Simulation summary

formula  symmetry  theory  result
AgPd₄Y₅  P4/mmm  r2SCAN  Y 4d orbital occupancy per atom 2.0; occupied Y 4d band center relative to the Fermi level -2.32 eV; Pd 4d orbital occupancy per atom 9.3; occupied Pd 4d band center relative to the Fermi level -3.42 eV; Ag 4d orbital occupancy per atom 9.7; occupied Ag 4d band center relative to the Fermi level -5.38 eV
V2Pd8Ge  Immm  r2SCAN  V 3d orbital occupancy per atom 3.7; occupied V 3d band center relative to the Fermi level -1.99 eV; Pd 4d orbital occupancy per atom 9.3; occupied Pd 4d band center relative to the Fermi level -3.27 eV; Ge 4s orbital occupancy per atom 1.4; occupied Ge 4s band center relative to the Fermi level -9.72 eV
CoCrAs₂  P3̄m1  r2SCAN  Cr 3d orbital occupancy per atom 5.0; occupied Cr 3d band center relative to the Fermi level -2.28 eV; Co 3d orbital occupancy per atom 7.9; occupied Co 3d band center relative to the Fermi level -2.09 eV; As 4s orbital occupancy per atom 1.6; occupied As 4s band center relative to the Fermi level -11.64 eV
Pd₉Cr₂Te  P4/mmm  r2SCAN  Cr 3d orbital occupancy per atom 4.8; occupied Cr 3d band center relative to the Fermi level -1.79 eV; Pd 4d orbital occupancy per atom 9.3; occupied Pd 4d band center relative to the Fermi level -2.76 eV; Te 5s orbital occupancy per atom 1.8; occupied Te 5s band center relative to the Fermi level -12.40 eV
Sc₂CeRb₃S₆  C2/m  r2SCAN+rVV10  Rb 4p orbital occupancy per atom 6.0; DOS-weighted average of E − E_VBM over occupied Rb 4p states -12.26 eV; Ce 5d orbital occupancy per atom 1.8; Ce 4f orbital occupancy per atom 1.2; DOS-weighted average of E − E_VBM over occupied Ce 4f states -0.34 eV; Sc 3d orbital occupancy per atom 1.5
AlNi₇Ge₂  I4/mmm  r2SCAN  Ni 3d orbital occupancy per atom 8.9; occupied Ni 3d band center relative to the Fermi level -1.97 eV; Al 3p orbital occupancy per atom 2.5; occupied Al 3p band center relative to the Fermi level -3.96 eV; Ge 4s orbital occupancy per atom 1.5; occupied Ge 4s band center relative to the Fermi level -9.85 eV
Mo₂WV₆  Fmmm  r2SCAN  V 3d orbital occupancy per atom 3.9; occupied V 3d band center relative to the Fermi level -1.37 eV; W 5d orbital occupancy per atom 5.1; occupied W 5d band center relative to the Fermi level -2.48 eV; Mo 4d orbital occupancy per atom 5.3; occupied Mo 4d band center relative to the Fermi level -2.41 eV
Zr₃S  Cmcm  r2SCAN  Zr 4d orbital occupancy per atom 3.2; occupied Zr 4d band center relative to the Fermi level -1.78 eV; S 3p orbital occupancy per atom 4.4; occupied S 3p band center relative to the Fermi level -6.01 eV
Ni12Ga3As  P4/mmm  r2SCAN  Ni 3d orbital occupancy per atom 8.8; occupied Ni 3d band center relative to the Fermi level -2.03 eV; Ga 4s orbital occupancy per atom 1.3; occupied Ga 4s band center relative to the Fermi level -7.45 eV; Ga 4p orbital occupancy per atom 2.5; occupied Ga 4p band center relative to the Fermi level -4.39 eV
Sn₄GaPd₃La₂  P4̄m2  r2SCAN  Sn 5p orbital occupancy per atom 2.7; occupied Sn 5p band center relative to the Fermi level -3.09 eV
Fe₆Ti₅Hf  Cmmm  r2SCAN  Hf 5d orbital occupancy per atom 3.3; occupied Hf 5d band center relative to the Fermi level -2.89 eV; Ti 3d orbital occupancy per atom 2.9; occupied Ti 3d band center relative to the Fermi level -2.46 eV; Fe 3d orbital occupancy per atom 7.0; occupied Fe 3d band center relative to the Fermi level -2.08 eV
Au₃Y₂Si₂  C2/m  r2SCAN  Y 4d orbital occupancy per atom 2.2; occupied Y 4d band center relative to the Fermi level -2.88 eV; Au 5d orbital occupancy per atom 9.6; occupied Au 5d band center relative to the Fermi level -5.50 eV; Si 3p orbital occupancy per atom 3.2; occupied Si 3p band center relative to the Fermi level -3.70 eV